Simulation summary

intermetallic V4CrCo [P4/mmm, tetragonal]
functional: PET-OMat-S (machine-learned potential)
G_VRH: 54.21 GPa
E_Hill: 148.7 GPa
second-order elastic constant C11: 280.6 GPa
second-order elastic constant C12: 163.6 GPa
second-order elastic constant C13: 139.3 GPa
second-order elastic constant C33: 284.6 GPa

La4PSb5Y2 [P-1, triclinic]
functional: PET-OMat-S (machine-learned potential)
G_VRH: 29.29 GPa
E_Hill: 74.62 GPa
ω_max(Γ) of the simulation cell: 207.3 cm^-1
mixing energy relative to La6PSb5 and Y6PSb5 in the C2/m structure: 8.285 meV atom⁻¹
ν_VRH: 0.274
longitudinal wave velocity of the polycrystalline aggregate: 3.979 km/s